When an isolated pair of neutral H and Se atoms (lowest electronic state found, relative to the separate atoms) is calculated with scalar-relativistic ωB97M-V (remark: not checked against measurements), the interaction energy ΔE$_{int}$ at 1.2 Å is -2.156 eV.